LDA (VWN) run on tetragonal CaNiGa6 (space group P4/mmm) (remark: doubtful: the average over energy may be far from the value at the Fermi level itself, and can even change the other way) finished: electronic density of states near the Fermi level (within about 0.4 eV) = 0.282 states/eV per atom
GGA-PBEsol run on monoclinic YCu6Ga6 (space group C2/m) finished: electronic density of states near the Fermi level (within about 0.4 eV) = 0.260 states/eV per atom
r2SCAN+rVV10 run on monoclinic Cu2ZnSnSe3Te (space group Cm), As incorporated on the Te sublattice (AsTe), 1 in 4 finished: electronic density of states near the Fermi level (within about 0.4 eV) = 0.267 states/eV per atom
HISS run on trigonal ThIrAl (space group P31m), Ni incorporated on the Ir sublattice (NiIr) (next to 3 Al and 6 Th), 1 in 9 finished: electronic density of states near the Fermi level (within about 0.4 eV) = 0.455 states/eV per atom
GGA-PBEsol run on tetragonal Ti3Rh4Ni (space group P4/mmm) (remark: doubtful: the average over energy may be far from the value at the Fermi level itself, and can even change the other way) finished: electronic density of states near the Fermi level (within about 0.4 eV) = 0.882 states/eV per atom
MGGAC run on θ-Al2Cu finished: electronic density of states near the Fermi level (within about 0.4 eV) = 0.316 states/eV per atom
HSE run on AlB2-type zirconium diboride, Rh incorporated on the Zr sublattice (RhZr), 1 in 8 finished: electronic density of states near the Fermi level (within about 0.4 eV) = 0.183 states/eV per atom
GGA-PBEsol run on tetragonal La3Cu4P4O2 (space group I4/mmm) (remark: doubtful) finished: electronic density of states near the Fermi level (within about 0.4 eV) = 0.242 states/eV per atom
HSE run on rhombohedral LiTi3O6 (space group R3), neutral Li antisite on the Ti site (LiTi) (site 3 of 3), 40-atom cell finished: electronic density of states near the Fermi level (within about 0.4 eV) = 0.096 states/eV per atom, spin polarisation of the electronic states near the Fermi level = 76.61 %, net spin magnetic moment per cell = 1 μB, maximum spin magnetic moment on a single atom = 0.146 μB
r²SCAN run on cubic LiAl3Cu12 (space group Im-3m) finished: electronic density of states near the Fermi level (within about 0.4 eV) = 0.285 states/eV per atom, energy of mixing ΔE_mix (reference states: LiCu3 and AlCu3, both in space group Pm-3m) = -12.21 meV atom⁻¹
GGA-PBEsol run on monoclinic LaY5As6 (space group C2/m) finished: electronic density of states near the Fermi level (within about 0.4 eV) = 0.138 states/eV per atom, isotropic shear modulus μ (Hill approximation) = 50.78 GPa, Young's modulus (Voigt–Reuss–Hill average) = 125.8 GPa, polycrystalline Poisson's ratio ν (Hill average) = 0.238, longitudinal acoustic velocity (polycrystalline average) = 5.037 km/s, polycrystalline shear wave velocity = 2.953 km/s
MS1 run on rhombohedral IrPd2AgO6 (space group R3) finished: electronic density of states near the Fermi level (within about 0.4 eV) = 0.561 states/eV per atom
HSE run on hexagonal CaZr3N4 (space group P6_3/mmc), neutral vacancy on the N sublattice (VN) (next to 6 Zr), 48-atom cell finished: electronic density of states near the Fermi level (within about 0.4 eV) = 0.222 states/eV per atom
r2SCAN+SOC run on Mg6PtIn2 (space group P31m), Cd substituting for In, 1 in 12 finished: electronic density of states near the Fermi level (within about 0.4 eV) = 0.334 states/eV per atom
SOGGA run on orthorhombic Zr4TaNb3N8 (space group Amm2), S incorporated on the N sublattice (SN) (next to 3 Nb, 1 Ta and 2 Zr), 1 in 16 finished: electronic density of states near the Fermi level (within about 0.4 eV) = 0.402 states/eV per atom
GGA-PBEsol run on tetragonal Zr4PdAg (space group P4/mmm), neutral vacancy on the Zr sublattice (VZr) (12-fold site), 24-atom cell finished: electronic density of states near the Fermi level (within about 0.4 eV) = 0.844 states/eV per atom
r2SCAN+D3(BJ) run on monoclinic Sc6PAs5 (space group C2/m) finished: electronic density of states near the Fermi level (within about 0.4 eV) = 0.119 states/eV per atom
GGA-PBEsol run on monoclinic Cu2BiO4 (space group C2/c), Si incorporated on the Bi sublattice (SiBi), 1 in 4 (remark: doubtful: it relaxed to a cell whose proportions differ from the given one's by over 8%) finished: electronic density of states near the Fermi level (within about 0.4 eV) = 0.412 states/eV per atom, spin polarisation of the electronic states near the Fermi level = 2.37 %, net spin magnetic moment per cell = 2.837 μB, maximum spin magnetic moment on a single atom = 0.372 μB
rev-vdW-DF2 run on Ca3RhZn3 (space group P-1) finished: electronic density of states near the Fermi level (within about 0.4 eV) = 0.602 states/eV per atom
r²SCAN run on orthorhombic TaNbCo4 (space group Cmc2_1) finished: electronic density of states near the Fermi level (within about 0.4 eV) = 1.177 states/eV per atom, spin polarisation of the electronic states near the Fermi level = -17.28 %, maximum spin magnetic moment on a single atom = 1.741 μB
HSE run on PtNi3Si5 (space group P3m1), Pd substituting for Ni (next to 1 Pt and 7 Si), 1 in 12 finished: electronic density of states near the Fermi level (within about 0.4 eV) = 0.240 states/eV per atom
r²SCAN run on trigonal V10Ga6C (space group P-31m) finished: electronic density of states near the Fermi level (within about 0.4 eV) = 0.676 states/eV per atom
HSE run on cubic Nb3Ru (space group Fm-3m), Mo incorporated on the Nb sublattice (MoNb) (next to 8 Nb), 1 in 24 finished: electronic density of states near the Fermi level (within about 0.4 eV) = 0.490 states/eV per atom
BEEF-vdW run on tetragonal YIr2GaSi (space group P4/nmm), Lu incorporated on the Y sublattice (LuY), 1 in 8 finished: electronic density of states near the Fermi level (within about 0.4 eV) = 0.470 states/eV per atom